Calculated properties

When Al$_{32}$O in #215 (no spin) is calculated with DFT (r2SCAN), the ρ is 2.81 g/cm^3, the energy of cohesion is 3.68 eV per atom and the electronic DOS g(E$_{F}$) is 0.355 per eV per atom. We ran r²SCAN+rVV10 on Sn$_{2}$WO$_{5}$ in #14 and found that its bulk elastic modulus is 33 GPa. We ran DFT (r2SCAN) on an orthorhombic MoRuP(210) slab and found that its γ$_{surf}$ is 2.10 J/m2. When BaB$_{2}$Se$_{6}$ in #64 is calculated with DFT (r2SCAN), the G is 12 GPa and the elastic modulus (E) is 31 GPa.